First-principles data

When a neutral Vac$_\text{F}$ center (site 2 of 2) in CsH$_{4}$MnO$_{2}$F$_{4}$ [C2/c] (calculated in a cell of 24 atoms) is calculated with HSE, the theoretical gap between filled and empty levels is 1.996 eV, the net spin moment of the cell is 9 μB and the largest spin moment on one atom is 4.594 μB.